First-principles data

1. Hg2Zn2Se3Te (space group C2): HSE06 hybrid DFT E_form -0.5 eV atom⁻¹
2. Ge5PbSi2 (space group Pmm2): r2SCAN meta-GGA E_form 0.1 eV atom⁻¹
3. MgO4W (space group Cmcm): r2SCAN meta-GGA (remark: doubtful) E_form -2.6 eV atom⁻¹; vs experimental value: MgO4W (P2/c): formation enthalpy -345.2 kcal/mol (298 K)
4. H2Sr2Te (space group I4/mmm): MS2 E_form -1.1 eV atom⁻¹
5. Ba2GaNbO6 (space group Fm-3m): MS1 E_form -2.8 eV atom⁻¹
6. MoN2Zn (space group P63/mmc): DFT (PBEsol) E_form -0.4 eV atom⁻¹
7. IrNbZn (space group P-6m2): vdW-DF3-opt1 E_form -0.4 eV atom⁻¹
8. ordered Ga0.8Al0.2P0.6As0.4 (space group Imm2): vdW-DF3-opt2 (remark: doubtful: it includes the strain energy of another functional's geometry) E_form -0.4 eV atom⁻¹
9. ordered Ti0.25Hf0.75S0.25Se1.75 (space group P3m1): SCAN (remark: doubtful: it includes the strain energy of another functional's geometry) E_form -1.5 eV atom⁻¹
10. Lu3Se2SF3 (space group R32): r2SCAN meta-GGA E_form -3.1 eV atom⁻¹
11. AlCNSi (space group P3m1): RPA@r²SCAN E_form -0.9 eV atom⁻¹
12. ordered In0.5Ga0.5Sb (space group P3m1): PET-MAD-S 1.6 (machine-learned potential) E_form -0.2 eV atom⁻¹